Calculations on Y-substituted wurtzite Al0.67Sc0.33N (8.33% cation-site substitution) ((0001) film, equibiaxial strain 0%, one SQS realization, cell contents Al28Sc16Y4N48) with r²SCAN+rVV10 (remark: this method missed its lab check) yield a high-frequency dielectric constant perpendicular to the c axis of 5.21 and an ε_∞,∥ of 5.40. Calculations on Mg on Y's site in cubic Y2O3 [Ia-3] (on the 24d site with 6 O neighbours at a mean 2.28 Å, in the growth that favours it most, with chemical potentials relative to the elements of -4.85 eV for Mg and -8.04 eV for Y) with r²SCAN with HSE06 band edges (remark: not checked against measurements) yield a defect formation energy of the +1 charge state for E_F at the valence band edge of 1.51 eV, a defect formation energy of the -1 charge state for E_F at the valence band edge of 3.67 eV and a formation energy for E_F in the middle of the band gap of 0.84 eV.